Relaxed structures from a DFT study of interstitial B at the Si core of the basal 90° Shockley partial in SiC (P63mc)

They can include metastable forms and reference structures, such as a clean host or a free molecule. Learned potentials proposed many of the starting structures, and made any amorphous part.

The defect in the dipole's cell (BC448Si448, charge -3), relaxed in r2SCAN:
897
Lattice="19.5527 -20.1928 -1.5565 17.7566 20.1928 1.5522 0 0 12.3107" pbc="T T T"
C 8.893 -5.505 -0.068
C 17.582 -17.968 -0.02
Si 19.365 -17.344 -0.015
C 19.455 -15.45 -0.017
Si 15.936 -14.796 -0.018
Si 21.24 -14.823 -0.017
C 15.974 -12.903 -0.017
C 21.285 -12.92 -0.019
Si 14.204 -12.283 -0.02
Si 19.512 -12.287 -0.018
Si 24.854 -12.305 -0.025
C 14.206 -10.404 -0.02
C 19.524 -10.395 -0.017
C 24.869 -10.398 -0.02
Si 12.43 -9.797 -0.022
Si 17.745 -9.766 -0.017
Si 28.435 -9.761 -0.022
Si 23.089 -9.746 -0.016
C 12.415 -7.919 -0.025
C 17.726 -7.873 -0.015
C 23.086 -7.839 -0.013
C 28.45 -7.843 -0.018
Si 8.886 -7.357 -0.041
Si 14.175 -7.287 -0.017
Si 19.498 -7.235 -0.012
Si 24.873 -7.181 -0.013
Si 30.248 -7.227 -0.019
C 14.133 -5.408 -0.012
C 19.442 -5.348 -0.008
C 24.855 -5.278 -0.012
C 30.292 -5.343 -0.02
Si 10.648 -4.891 -0.023
Si 5.412 -4.814 -0.026
Si 15.88 -4.749 -0.007
Si 21.214 -4.693 -0.007
Si 32.098 -4.707 -0.012
Si 26.665 -4.597 -0.024
C 10.654 -3.058 -0.012
C 5.495 -2.927 -0.023
C 15.774 -2.858 0.003
C 21.085 -2.805 -0.003
C 32.217 -2.814 -0.014
C 26.646 -2.684 -0.036
Si 13.991 -2.256 0.003
Si 3.794 -2.239 0.006
Si 19.271 -2.192 0.001
Si 30.426 -2.152 0.006
Si 24.719 -2.051 -0.003
C 13.779 -0.369 0.028
C 19.026 -0.31 0.011
C 30.751 -0.262 -0.021
C 36.018 -0.307 -0.008
C 4.059 -0.346 0.067
Si 5.933 0.243 0.118
Si 11.989 0.226 0.069
C 26.687 -0.147 1.238
Si 9.405 0.202 1.198
C 8.075 -3.029 1.359
C 8.964 2.093 1.409
C 20.234 -17.98 1.528
Si 22.037 -17.362 1.531
C 22.12 -15.465 1.524
C 16.809 -15.432 1.52
Si 18.582 -14.81 1.521
Si 23.918 -14.849 1.517
C 13.327 -12.882 1.52
C 18.626 -12.912 1.521
C 23.954 -12.939 1.516
Si 16.857 -12.282 1.52
Si 22.179 -12.292 1.52
C 11.55 -10.414 1.517
C 16.863 -10.397 1.521
C 22.194 -10.393 1.521
C 27.542 -10.413 1.516
Si 9.774 -9.812 1.514
Si 15.086 -9.78 1.52
Si 20.413 -9.757 1.523
Si 25.764 -9.748 1.519
C 9.768 -7.944 1.504
C 15.067 -7.895 1.521
C 20.398 -7.858 1.526
C 25.768 -7.833 1.524
Si 11.533 -7.33 1.52
Si 16.83 -7.257 1.525
Si 22.179 -7.212 1.526
Si 27.555 -7.175 1.522
C 6.26 -5.456 1.51
C 11.512 -5.466 1.525
C 16.777 -5.372 1.53
C 22.133 -5.321 1.529
C 27.567 -5.268 1.525
Si 8.033 -4.879 1.452
Si 13.246 -4.79 1.527
Si 18.535 -4.722 1.533
Si 23.919 -4.651 1.523
Si 29.403 -4.656 1.521
C 2.897 -2.872 1.537
C 13.168 -2.899 1.541
C 18.412 -2.831 1.54
C 23.804 -2.759 1.519
C 29.484 -2.803 1.514
Si 6.376 -2.359 1.522
Si 11.398 -2.314 1.523
Si 16.614 -2.217 1.545
Si 21.961 -2.157 1.53
Si 33.132 -2.182 1.533
C 1.352 -0.318 1.547
C 21.662 -0.283 1.544
C 33.391 -0.291 1.519
Si 19.881 0.329 1.547
Si 35.168 0.329 1.53
Si 29.897 0.436 1.511
Si 25.053 0.45 1.522
C 3.354 2.194 1.546
C 14.373 2.175 1.55
C 19.706 2.225 1.546
C 24.896 2.339 1.547
C 30.095 2.334 1.527
Si 5.179 2.797 1.54
Si 10.749 2.755 1.512
Si 16.148 2.819 1.547
Si 21.457 2.867 1.546
Si 31.852 2.9 1.528
C 5.247 4.697 1.53
C 10.684 4.656 1.527
C 16.061 4.711 1.541
C 21.384 4.757 1.545
C 26.66 4.802 1.547
C 31.928 4.79 1.533
Si 7.054 5.309 1.504
Si 12.467 5.313 1.536
Si 17.834 5.354 1.541
Si 23.141 5.407 1.548
Si 28.414 5.431 1.53
C 7.077 7.228 1.521
C 12.443 7.221 1.536
C 17.794 7.251 1.539
C 23.111 7.291 1.542
C 28.421 7.311 1.531
Si 10.654 7.852 1.533
Si 16.012 7.867 1.539
Si 21.339 7.888 1.54
Si 26.649 7.907 1.534
C 10.661 9.763 1.536
C 16.008 9.761 1.539
C 21.328 9.768 1.537
C 26.645 9.776 1.529
Si 14.231 10.397 1.539
Si 19.559 10.396 1.538
Si 24.87 10.38 1.533
C 14.257 12.3 1.542
C 19.575 12.287 1.539
C 24.869 12.251 1.529
Si 16.043 12.927 1.541
Si 21.35 12.897 1.536
C 16.105 14.818 1.545
C 21.394 14.78 1.538
Si 17.896 15.448 1.545
Si 16.263 17.99 1.55
Si 27.55 -2.034 1.567
C 11.152 -0.424 1.59
C 16.378 -0.332 1.564
Si 3.153 0.302 1.563
Si 14.565 0.282 1.585
Si 26.664 2.892 1.563
C 18.017 17.344 1.551
C 6.747 -0.523 1.755
B 28.12 -0.218 1.854
C 8.278 -0.529 2.469
Si 8.811 -2.36 2.902
Si 8.886 -7.343 3.038
C 8.882 -5.481 3.015
Si 10.622 -4.835 3.045
Si 30.374 -2.091 3.042
C 30.802 -0.228 3.028
Si 7.939 2.718 2.968
C 7.952 4.64 3.022
C 17.578 -17.965 3.06
Si 19.363 -17.343 3.064
C 19.454 -15.448 3.062
Si 15.948 -14.784 3.06
Si 21.239 -14.822 3.061
C 15.98 -12.896 3.06
C 21.284 -12.919 3.06
Si 14.207 -12.282 3.06
Si 19.511 -12.287 3.061
Si 24.855 -12.307 3.053
C 14.209 -10.405 3.06
C 19.523 -10.395 3.062
C 24.869 -10.399 3.058
Si 12.433 -9.801 3.056
Si 17.744 -9.766 3.062
Si 23.087 -9.751 3.061
Si 28.434 -9.756 3.057
C 12.421 -7.929 3.053
C 17.725 -7.873 3.064
C 23.079 -7.846 3.065
C 28.447 -7.835 3.064
Si 14.177 -7.288 3.059
Si 19.497 -7.236 3.066
Si 24.863 -7.191 3.062
Si 30.24 -7.206 3.07
C 14.137 -5.409 3.062
C 19.442 -5.349 3.07
C 24.832 -5.295 3.065
C 30.272 -5.305 3.082
Si 5.413 -4.819 3.059
Si 15.88 -4.748 3.07
Si 21.214 -4.696 3.07
Si 32.085 -4.69 3.067
Si 26.623 -4.611 3.059
C 5.501 -2.941 3.068
C 10.577 -2.939 3.053
C 15.77 -2.855 3.08
C 21.09 -2.807 3.075
C 32.184 -2.798 3.074
C 26.528 -2.717 3.067
Si 13.982 -2.25 3.085
Si 3.789 -2.248 3.076
Si 19.275 -2.194 3.078
Si 24.672 -2.105 3.056
C 13.691 -0.369 3.14
C 3.976 -0.35 3.106
C 19.033 -0.312 3.085
C 36.021 -0.305 3.076
C 24.287 -0.242 3.081
Si 5.766 0.24 3.142
Si 0.509 0.319 3.091
Si 17.242 0.309 3.091
Si 22.507 0.356 3.084
Si 32.545 0.356 3.051
C 6.067 2.13 3.063
C 11.656 2.117 3.083
C 17.058 2.204 3.084
C 22.331 2.252 3.087
C 32.713 2.257 3.065
C 27.531 2.385 3.148
Si 13.448 2.78 3.088
Si 18.818 2.842 3.083
Si 24.067 2.913 3.088
Si 34.479 2.866 3.068
Si 29.275 2.99 3.076
C 13.372 4.678 3.078
C 18.731 4.732 3.08
C 24.021 4.799 3.089
C 29.299 4.854 3.072
Si 9.756 5.278 3.061
Si 15.154 5.332 3.08
Si 20.496 5.373 3.081
Si 25.782 5.426 3.077
Si 31.066 5.43 3.071
C 9.757 7.203 3.07
C 15.12 7.235 3.078
C 20.457 7.266 3.078
C 25.767 7.306 3.072
Si 7.978 7.865 3.064
Si 13.333 7.856 3.077
Si 18.681 7.877 3.078
Si 23.994 7.899 3.076
Si 29.307 7.908 3.07
C 13.335 9.758 3.078
C 18.672 9.765 3.077
C 23.984 9.772 3.073
Si 11.557 10.412 3.078
Si 16.9 10.397 3.078
Si 22.213 10.389 3.075
C 11.579 12.323 3.085
C 16.923 12.294 3.079
C 22.22 12.271 3.074
Si 13.371 12.945 3.082
Si 18.702 12.917 3.079
Si 23.993 12.866 3.067
C 13.426 14.838 3.086
C 18.76 14.806 3.082
Si 20.543 15.427 3.079
Si 15.229 15.463 3.085
C 15.35 17.358 3.09
Si 18.917 17.978 3.091
Si 11.818 0.216 3.185
Si 27.91 0.571 3.563
Si 8.34 0.212 4.29
C 8.061 -3.008 4.492
Si 29.981 0.537 4.534
C 8.793 2.079 4.499
C 20.23 -17.979 4.604
Si 22.033 -17.359 4.607
C 22.118 -15.464 4.599
C 16.806 -15.436 4.6
Si 18.58 -14.812 4.602
Si 23.917 -14.847 4.592
C 13.324 -12.89 4.599
C 18.625 -12.913 4.601
C 23.954 -12.938 4.592
Si 16.856 -12.284 4.601
Si 22.178 -12.292 4.598
C 11.551 -10.412 4.595
C 16.862 -10.398 4.602
C 22.193 -10.394 4.601
C 27.54 -10.412 4.593
Si 9.774 -9.812 4.588
Si 15.085 -9.779 4.6
Si 20.412 -9.758 4.602
Si 25.763 -9.746 4.598
C 9.768 -7.945 4.576
C 15.066 -7.893 4.6
C 20.397 -7.859 4.605
C 25.765 -7.83 4.603
Si 11.532 -7.327 4.583
Si 16.829 -7.257 4.604
Si 22.176 -7.215 4.605
Si 27.551 -7.169 4.603
C 6.261 -5.462 4.592
C 11.511 -5.46 4.578
C 16.777 -5.372 4.608
C 22.129 -5.324 4.61
C 27.542 -5.251 4.611
Si 8.024 -4.87 4.551
Si 13.253 -4.801 4.601
Si 18.535 -4.723 4.61
Si 23.912 -4.657 4.608
Si 29.344 -4.595 4.598
C 2.9 -2.866 4.617
C 13.183 -2.921 4.612
C 18.414 -2.833 4.617
C 23.8 -2.765 4.618
C 29.344 -2.633 4.599
Si 11.418 -2.367 4.624
Si 6.38 -2.3 4.604
Si 16.616 -2.218 4.618
Si 21.956 -2.162 4.62
Si 33.129 -2.175 4.597
Si 27.367 -2.04 4.617
C 1.367 -0.317 4.64
C 16.392 -0.333 4.626
C 21.663 -0.287 4.621
C 33.377 -0.283 4.602
Si 14.59 0.284 4.64
Si 19.88 0.328 4.623
Si 35.16 0.333 4.611
Si 25.071 0.389 4.637
C 3.368 2.189 4.631
C 14.388 2.177 4.622
C 19.705 2.223 4.623
C 24.941 2.297 4.63
C 30.157 2.404 4.612
Si 10.68 2.683 4.596
Si 5.199 2.783 4.624
Si 16.154 2.822 4.621
Si 21.456 2.863 4.623
Si 31.894 2.934 4.609
Si 26.657 2.99 4.642
C 10.651 4.616 4.607
C 5.254 4.687 4.611
C 16.064 4.713 4.618
C 21.383 4.755 4.619
C 31.946 4.814 4.611
C 26.65 4.855 4.63
Si 7.061 5.295 4.584
Si 12.45 5.293 4.613
Si 17.835 5.355 4.618
Si 23.139 5.41 4.617
Si 28.419 5.444 4.617
C 7.08 7.22 4.599
C 12.434 7.211 4.614
C 17.795 7.252 4.616
C 23.11 7.293 4.614
C 28.424 7.319 4.613
Si 10.651 7.853 4.61
Si 16.013 7.868 4.616
Si 21.338 7.889 4.615
Si 26.647 7.908 4.61
C 10.659 9.764 4.614
C 16.008 9.761 4.616
C 21.327 9.769 4.614
C 26.644 9.775 4.605
Si 14.232 10.4 4.616
Si 19.558 10.395 4.615
Si 24.87 10.384 4.608
C 14.259 12.303 4.618
C 19.575 12.286 4.617
C 24.87 12.257 4.605
Si 16.044 12.928 4.618
Si 21.349 12.897 4.614
C 16.106 14.819 4.621
C 21.394 14.779 4.616
Si 17.897 15.45 4.622
C 18.018 17.347 4.629
Si 16.264 17.992 4.627
C 6.595 -0.403 4.684
Si 3.18 0.298 4.664
C 11.022 -0.537 4.834
C 26.819 -0.232 4.781
C 9.482 -0.557 5.51
Si 8.977 -2.389 5.967
C 17.577 -17.97 6.14
Si 19.363 -17.346 6.144
C 19.453 -15.451 6.141
Si 15.93 -14.805 6.138
Si 21.239 -14.824 6.14
C 15.97 -12.91 6.138
C 21.284 -12.921 6.139
Si 14.202 -12.285 6.138
Si 19.511 -12.288 6.14
Si 24.853 -12.305 6.131
C 14.206 -10.406 6.138
C 19.523 -10.396 6.141
C 24.868 -10.397 6.137
Si 12.43 -9.796 6.134
Si 17.744 -9.767 6.141
Si 28.435 -9.757 6.133
Si 23.087 -9.749 6.14
C 12.415 -7.918 6.13
C 17.725 -7.874 6.143
C 23.081 -7.842 6.144
C 28.448 -7.834 6.138
Si 8.886 -7.357 6.114
Si 14.175 -7.286 6.139
Si 19.496 -7.237 6.145
Si 24.866 -7.186 6.143
Si 30.241 -7.205 6.129
C 8.893 -5.505 6.087
C 14.134 -5.408 6.144
C 19.441 -5.35 6.149
C 30.273 -5.296 6.124
Si 10.648 -4.891 6.132
Si 5.413 -4.813 6.129
Si 15.88 -4.749 6.148
Si 32.09 -4.693 6.134
C 10.655 -3.058 6.144
C 5.496 -2.926 6.132
C 32.184 -2.795 6.13
Si 30.391 -2.103 6.117
C 30.716 -0.224 6.108
Si 32.514 0.359 6.128
C 11.683 2.118 6.139
C 32.707 2.252 6.15
Si 7.95 2.722 6.087
C 7.955 4.643 6.121
Si 9.757 5.281 6.14
Si 31.059 5.419 6.15
C 9.757 7.206 6.147
Si 7.978 7.866 6.141
Si 23.989 7.908 6.15
C 23.982 9.778 6.148
Si 23.994 12.864 6.146
C 24.837 -5.284 6.152
Si 21.211 -4.697 6.151
Si 26.629 -4.603 6.168
C 15.775 -2.858 6.157
C 21.083 -2.808 6.158
C 26.57 -2.689 6.213
Si 13.992 -2.256 6.158
Si 3.795 -2.239 6.162
Si 19.27 -2.194 6.158
Si 24.65 -2.092 6.183
C 13.778 -0.369 6.183
C 4.06 -0.346 6.223
C 19.027 -0.312 6.163
C 36.013 -0.305 6.151
C 24.249 -0.246 6.189
Si 11.989 0.226 6.224
Si 0.497 0.321 6.166
Si 17.23 0.309 6.17
Si 22.501 0.348 6.171
C 6.098 2.14 6.179
C 17.053 2.203 6.163
C 22.331 2.25 6.159
C 27.503 2.396 6.182
Si 13.46 2.792 6.152
Si 18.815 2.841 6.16
Si 24.061 2.923 6.16
Si 29.26 2.948 6.152
Si 34.477 2.862 6.153
C 13.377 4.684 6.153
C 18.73 4.732 6.157
C 24.016 4.809 6.151
C 29.291 4.829 6.157
Si 15.157 5.336 6.155
Si 20.494 5.373 6.156
Si 25.771 5.453 6.159
C 15.121 7.237 6.154
C 20.456 7.266 6.154
C 25.761 7.324 6.152
Si 13.333 7.856 6.151
Si 18.681 7.877 6.155
Si 29.308 7.912 6.151
C 13.335 9.758 6.152
C 18.672 9.765 6.155
Si 11.557 10.411 6.153
Si 16.9 10.397 6.155
Si 22.211 10.392 6.152
C 11.582 12.321 6.156
C 16.924 12.294 6.156
C 22.219 12.273 6.152
Si 13.373 12.947 6.156
Si 18.703 12.918 6.156
C 13.428 14.841 6.158
C 18.761 14.808 6.159
Si 20.544 15.43 6.158
Si 15.229 15.465 6.159
C 15.347 17.361 6.163
Si 18.92 17.979 6.171
Si 5.933 0.243 6.274
Si 27.161 0.567 6.422
Si 9.405 0.202 7.354
C 8.075 -3.029 7.514
Si 8.033 -4.879 7.608
C 8.964 2.093 7.565
C 20.233 -17.982 7.684
Si 22.037 -17.363 7.687
C 22.119 -15.466 7.68
C 16.798 -15.442 7.677
Si 18.575 -14.815 7.679
Si 23.918 -14.849 7.672
C 13.323 -12.896 7.676
C 18.621 -12.916 7.678
C 23.954 -12.939 7.672
Si 16.851 -12.291 7.678
Si 22.179 -12.291 7.677
C 11.551 -10.412 7.673
C 16.861 -10.403 7.679
C 22.195 -10.392 7.679
C 27.541 -10.413 7.67
Si 9.774 -9.812 7.671
Si 15.085 -9.782 7.677
Si 20.413 -9.758 7.68
Si 25.764 -9.746 7.676
C 9.768 -7.943 7.66
C 15.066 -7.896 7.677
C 20.398 -7.859 7.683
C 25.77 -7.828 7.681
Si 11.533 -7.33 7.676
Si 16.829 -7.257 7.682
Si 22.178 -7.213 7.684
Si 27.558 -7.177 7.683
C 6.261 -5.456 7.666
C 11.512 -5.466 7.68
C 16.776 -5.372 7.687
C 22.129 -5.323 7.69
C 27.569 -5.261 7.69
Si 13.246 -4.79 7.682
Si 18.534 -4.723 7.689
Si 23.911 -4.653 7.694
Si 29.399 -4.658 7.678
C 2.897 -2.871 7.691
C 13.169 -2.899 7.696
C 18.411 -2.832 7.697
C 23.791 -2.768 7.712
C 29.477 -2.768 7.678
Si 6.376 -2.359 7.677
Si 11.399 -2.314 7.679
Si 16.613 -2.217 7.7
Si 21.951 -2.158 7.702
Si 33.131 -2.182 7.673
Si 27.677 -2.066 7.694
C 11.153 -0.424 7.745
C 1.352 -0.318 7.702
C 16.378 -0.332 7.718
C 21.65 -0.286 7.7
C 33.362 -0.289 7.674
C 28.184 -0.234 7.695
Si 3.153 0.302 7.719
Si 14.565 0.282 7.739
Si 19.876 0.329 7.701
Si 35.155 0.329 7.687
Si 29.91 0.384 7.673
Si 25.163 0.531 7.727
C 3.354 2.194 7.702
C 14.373 2.175 7.704
C 19.703 2.225 7.697
C 30.078 2.279 7.69
C 24.896 2.402 7.716
Si 5.179 2.797 7.695
Si 10.749 2.755 7.668
Si 16.147 2.819 7.701
Si 21.454 2.865 7.695
Si 31.843 2.879 7.687
Si 26.639 3.017 7.714
C 5.247 4.697 7.686
C 10.684 4.656 7.682
C 16.061 4.711 7.696
C 21.381 4.758 7.693
C 31.917 4.772 7.689
C 26.649 4.877 7.701
Si 7.054 5.309 7.659
Si 12.467 5.313 7.691
Si 17.834 5.354 7.696
Si 23.133 5.42 7.687
Si 28.42 5.446 7.695
C 7.077 7.228 7.676
C 12.442 7.221 7.691
C 17.795 7.251 7.694
C 23.107 7.301 7.687
C 28.425 7.321 7.69
Si 10.653 7.852 7.687
Si 16.012 7.867 7.694
Si 21.336 7.892 7.691
Si 26.648 7.916 7.689
C 10.659 9.764 7.69
C 16.008 9.761 7.694
C 21.326 9.772 7.691
C 26.645 9.781 7.683
Si 14.231 10.398 7.692
Si 19.558 10.397 7.693
Si 24.868 10.383 7.687
C 14.259 12.301 7.693
C 19.575 12.288 7.694
C 24.868 12.253 7.684
Si 16.044 12.928 7.694
Si 21.349 12.899 7.692
C 16.106 14.82 7.696
C 21.394 14.781 7.693
Si 17.897 15.449 7.698
C 18.016 17.345 7.705
Si 16.262 17.992 7.7
C 6.747 -0.524 7.91
C 8.279 -0.529 8.624
Si 8.811 -2.36 9.058
Si 7.939 2.718 9.123
C 17.574 -17.97 9.215
Si 19.36 -17.346 9.219
C 19.451 -15.451 9.217
Si 15.927 -14.808 9.217
Si 21.237 -14.823 9.216
C 15.969 -12.913 9.217
C 21.283 -12.92 9.215
Si 14.202 -12.289 9.215
Si 19.509 -12.288 9.216
Si 24.856 -12.307 9.208
C 14.207 -10.41 9.215
C 19.523 -10.396 9.218
C 24.87 -10.398 9.214
Si 12.432 -9.802 9.213
Si 17.744 -9.768 9.217
Si 28.437 -9.763 9.21
Si 23.091 -9.746 9.217
C 12.421 -7.93 9.209
C 17.725 -7.875 9.22
C 23.088 -7.836 9.221
C 28.454 -7.846 9.214
Si 8.886 -7.344 9.195
Si 14.177 -7.288 9.214
Si 19.497 -7.236 9.222
Si 24.875 -7.177 9.222
Si 30.25 -7.225 9.214
C 8.882 -5.481 9.17
C 14.136 -5.409 9.217
C 19.441 -5.349 9.227
C 24.856 -5.267 9.227
C 30.294 -5.33 9.213
Si 5.413 -4.819 9.215
Si 10.622 -4.835 9.201
Si 15.879 -4.747 9.225
Si 21.212 -4.695 9.23
Si 32.106 -4.711 9.217
Si 26.657 -4.577 9.227
C 5.501 -2.941 9.224
C 10.577 -2.939 9.209
C 15.77 -2.854 9.235
C 21.082 -2.807 9.238
C 32.22 -2.818 9.217
C 26.646 -2.612 9.233
Si 13.982 -2.25 9.241
Si 3.789 -2.249 9.231
Si 19.27 -2.193 9.237
Si 30.442 -2.151 9.219
Si 24.68 -2.066 9.24
C 19.027 -0.311 9.238
C 30.749 -0.268 9.209
C 36.016 -0.307 9.228
C 24.261 -0.234 9.231
Si 0.506 0.318 9.245
Si 17.239 0.31 9.245
Si 32.521 0.342 9.22
Si 22.497 0.354 9.236
Si 27.268 0.495 9.209
C 6.067 2.13 9.218
C 11.656 2.117 9.239
C 17.057 2.204 9.238
C 32.693 2.238 9.226
C 22.317 2.257 9.235
C 27.494 2.39 9.234
Si 13.449 2.78 9.243
Si 18.817 2.843 9.237
Si 29.24 2.93 9.23
Si 34.466 2.857 9.229
Si 24.026 2.974 9.234
C 7.952 4.639 9.177
C 13.373 4.678 9.233
C 18.732 4.733 9.234
C 24.002 4.845 9.231
C 29.291 4.817 9.229
Si 9.756 5.278 9.216
Si 15.155 5.332 9.235
Si 20.496 5.376 9.234
Si 31.052 5.409 9.229
Si 25.765 5.465 9.234
C 9.757 7.203 9.225
C 15.121 7.235 9.233
C 20.458 7.268 9.232
C 25.76 7.333 9.228
Si 7.978 7.864 9.219
Si 13.333 7.856 9.232
Si 18.682 7.878 9.232
Si 23.986 7.908 9.23
Si 29.308 7.911 9.228
C 13.336 9.758 9.232
C 18.672 9.766 9.232
C 23.98 9.778 9.227
Si 11.557 10.412 9.227
Si 16.9 10.397 9.232
Si 22.21 10.393 9.23
C 11.581 12.325 9.225
C 16.923 12.294 9.233
C 22.218 12.274 9.23
Si 13.374 12.944 9.229
Si 18.702 12.918 9.234
Si 23.993 12.867 9.223
C 13.429 14.839 9.228
C 18.761 14.807 9.236
Si 20.543 15.427 9.234
Si 15.231 15.463 9.234
C 15.348 17.36 9.236
Si 18.917 17.978 9.245
C 3.976 -0.35 9.261
C 13.691 -0.368 9.296
Si 5.767 0.24 9.297
Si 11.818 0.217 9.34
Si 8.34 0.212 10.445
C 8.061 -3.009 10.647
Si 23.917 -14.847 10.747
C 23.954 -12.938 10.747
C 27.542 -10.415 10.747
Si 9.774 -9.814 10.746
C 9.769 -7.947 10.733
Si 11.532 -7.328 10.739
C 6.261 -5.463 10.747
C 11.511 -5.461 10.733
C 27.576 -5.271 10.75
Si 8.024 -4.871 10.706
C 28.175 -0.239 10.722
C 8.793 2.079 10.654
Si 7.062 5.295 10.739
C 20.231 -17.98 10.757
Si 22.034 -17.36 10.761
C 22.118 -15.464 10.753
C 16.801 -15.441 10.754
Si 18.577 -14.814 10.755
C 13.322 -12.896 10.753
C 18.623 -12.915 10.755
Si 16.853 -12.288 10.754
Si 22.179 -12.291 10.752
C 11.551 -10.415 10.751
C 16.861 -10.401 10.755
C 22.195 -10.391 10.755
Si 15.085 -9.78 10.753
Si 20.414 -9.756 10.756
Si 25.765 -9.747 10.752
C 15.066 -7.894 10.755
C 20.4 -7.856 10.759
C 25.771 -7.83 10.757
Si 16.829 -7.257 10.758
Si 22.181 -7.209 10.761
Si 27.56 -7.181 10.752
C 16.776 -5.371 10.763
C 22.137 -5.317 10.765
Si 13.252 -4.801 10.756
Si 18.534 -4.722 10.766
Si 29.405 -4.671 10.758
Si 23.923 -4.641 10.768
C 2.899 -2.866 10.772
C 13.183 -2.921 10.768
C 18.41 -2.832 10.774
C 23.816 -2.753 10.776
C 29.492 -2.782 10.756
Si 11.418 -2.367 10.779
Si 6.38 -2.3 10.76
Si 16.615 -2.217 10.775
Si 21.964 -2.153 10.772
Si 33.143 -2.187 10.762
Si 27.694 -2.072 10.774
C 6.595 -0.404 10.839
C 1.367 -0.319 10.793
C 16.392 -0.332 10.783
C 21.643 -0.282 10.771
C 33.374 -0.294 10.757
Si 3.181 0.297 10.818
Si 14.591 0.284 10.796
Si 19.871 0.33 10.777
Si 35.158 0.328 10.766
Si 29.912 0.367 10.757
Si 25.095 0.551 10.751
C 3.368 2.188 10.785
C 14.389 2.178 10.778
C 19.7 2.226 10.777
C 30.075 2.268 10.762
C 24.873 2.423 10.76
Si 10.68 2.683 10.751
Si 5.199 2.782 10.779
Si 16.155 2.822 10.777
Si 21.451 2.868 10.777
Si 31.837 2.872 10.766
Si 26.627 3.016 10.755
C 10.652 4.616 10.762
C 5.255 4.687 10.766
C 16.066 4.713 10.773
C 21.381 4.761 10.774
C 31.915 4.768 10.767
C 26.646 4.875 10.764
Si 12.45 5.293 10.768
Si 17.837 5.355 10.774
Si 23.135 5.422 10.777
Si 28.417 5.44 10.766
C 7.08 7.22 10.754
C 12.435 7.21 10.769
C 17.796 7.252 10.772
C 23.108 7.302 10.773
C 28.425 7.317 10.765
Si 10.653 7.851 10.764
Si 16.014 7.867 10.771
Si 21.337 7.892 10.772
Si 26.648 7.908 10.77
C 10.661 9.762 10.766
C 16.009 9.761 10.771
C 21.325 9.771 10.769
C 26.644 9.775 10.763
Si 14.232 10.399 10.77
Si 19.557 10.397 10.771
Si 24.869 10.382 10.765
C 14.259 12.302 10.77
C 19.573 12.287 10.772
C 24.869 12.256 10.761
Si 16.044 12.927 10.772
Si 21.348 12.897 10.77
C 16.106 14.82 10.773
C 21.393 14.779 10.772
Si 17.897 15.449 10.776
C 18.017 17.346 10.782
Si 16.263 17.99 10.779
C 11.023 -0.537 10.989
C 9.482 -0.557 11.665
Si 27.121 0.567 11.973
Si 8.977 -2.389 12.122
Si 7.95 2.722 12.242
C 24.225 -0.21 12.286
Si 0.499 0.32 12.319
Si 17.23 0.309 12.328
Si 32.522 0.342 12.3
Si 22.486 0.363 12.301
C 6.098 2.139 12.335
C 11.683 2.118 12.295
C 17.054 2.204 12.32
C 32.697 2.241 12.302
C 22.317 2.261 12.316
C 27.482 2.384 12.275
Si 13.461 2.791 12.307
Si 18.816 2.841 12.318
Si 24.044 2.945 12.322
Si 29.237 2.929 12.297
Si 34.468 2.857 12.306
C 7.956 4.643 12.276
C 13.377 4.684 12.308
C 18.731 4.732 12.314
C 24.013 4.822 12.319
C 29.286 4.816 12.3
Si 9.757 5.281 12.296
Si 15.158 5.335 12.31
Si 20.496 5.374 12.314
Si 25.779 5.43 12.322
Si 31.05 5.409 12.306
C 9.758 7.206 12.302
C 15.123 7.236 12.31
C 20.458 7.266 12.311
C 25.766 7.31 12.312
Si 7.978 7.864 12.296
Si 13.335 7.855 12.307
Si 18.682 7.877 12.311
Si 23.993 7.9 12.312
Si 29.306 7.907 12.305
C 13.338 9.755 12.308
C 18.672 9.765 12.31
C 23.984 9.772 12.306
Si 11.56 10.405 12.306
Si 16.899 10.397 12.311
Si 22.212 10.389 12.308
C 11.586 12.311 12.308
C 16.922 12.295 12.312
C 22.219 12.271 12.307
Si 13.375 12.939 12.311
Si 18.702 12.918 12.312
Si 23.994 12.863 12.302
C 13.434 14.832 12.314
C 18.76 14.808 12.314
Si 20.543 15.429 12.314
Si 15.233 15.461 12.315
C 15.357 17.356 12.318
Si 18.919 17.978 12.326
